DFT results

crystal, space group, system, functional, remark, result
(CH3)3CNH2 adsorbed on Ru(0001) already carrying 5.9 CH3 adsorbates per square nanometre, -, 1.02 nm² cell, rev-vdW-DF2, -, net Bader charge on the adsorbate 0.09 e; work function change on adsorption -0.37 eV; highest harmonic wavenumber of the adsorbate 3430 cm-1
diffusion of subsurface F toward the Ni/Si-terminated NiSi(010) surface, -, "axes b < a < c, the most weakly bound atom of an adsorbed layer of 5.2 F atoms/nm² (3 per cell), with the others left on the surface, from its most stable site 2.15 to 4.3 Å deep to that up to 2.15 Å deep", RPBE + harmonic transition-state theory on rescaled rev-vdW-DF2 geometries and vibrations, "not checked against measurements; a whole plane shifted sideways, so it may depend on the slab's size", log10 of the rate constant in s⁻¹ (200 °C) 4.6; log10 of the rate constant in s⁻¹ (300 °C) 6.0; log10 of the rate constant in s⁻¹ (400 °C) 7.1
the transition state of the gas-phase ligand exchange SnH3(CH3) + BH3 → SnH4 + BH2CH3, -, singlet path, ωB97X-D3(BJ), -, Sn-C distance (breaking bond) 2.23 Å; Sn-C Mayer bond order (breaking bond) 0.71; B-H distance (breaking bond) 1.21 Å; B-H Mayer bond order (breaking bond) 0.81; Sn-H distance (forming bond) 2.27 Å; Sn-H Mayer bond order (forming bond) 0.14
orthorhombic (Pca2_1) Hf0.5Zr0.5O2(001) ferroelectric capacitor with W(110) electrodes at zero bias, -, "8 cation planes thick, ordered alloy, bcc W strained to fit the film, abrupt single-domain model, polarization counted from cubic fluorite, with 1/2 O added for each outermost cation at its top interface, polarized away from the top interface", LDA on r2SCAN+rVV10 geometries, not checked against measurements, out-of-plane electric field in the film (negative if it opposes the polarization) 2.0 MV/cm
an As vacancy near the interface of HfO2 on Ga-terminated GaAs(001), -, "4.7 Å into the GaAs from interface 1, the upper cation-terminated (001) face of GaAs against HfO2, at a site bonded to 4 Ga", HSE06 hybrid DFT, one site in one model; a metastable level; the defect moves or rebonds away from this site; not converged with the cell's size; this method missed its lab check, transition level above valence band of amorphous HfO2 (-2/-3) 2.99 eV; transition level below conduction band of amorphous HfO2 (-2/-3) 2.56 eV
β-silicon nitride, -, "carbon-hafnium pair (C_Si–Hf_Si), net spin 1 μB at charge +1 and 0 μB at charge 0, in a metastable form at charge 0", HISS, -, mass-weighted displacement ΔQ between the charge states (+1/0) 2.02 amu^½ Å; largest displacement of an atom between the charge states (+1/0) 0.20 Å
CuAu-I ordered InGaAs2, P-4m2, "Be on Ga's site next to Si on In's site, In and Ga in alternate (001) planes (the real alloy is mostly random), charge 0, C1 symmetry, atom: the defect's Be, with 4 As as neighbours", r2SCAN meta-GGA, -, "on-site force constant (stiffest axis, with all other atoms held) 6.36 eV/Å²; on-site force constant (middle axis, with all other atoms held) 5.61 eV/Å²; on-site force constant (softest axis, with all other atoms held) 4.15 eV/Å²"
amorphous In2O3, -, "108 O atoms, defect-free, quenched sample 6", r2SCAN meta-GGA, not checked against measurements; a learned potential made the glass, standard deviation over atoms of the initial-state O 1s shift 0.36 eV; lowest initial-state O 1s binding-energy shift (relative to their mean) -0.95 eV; highest initial-state O 1s binding-energy shift (relative to their mean) 0.74 eV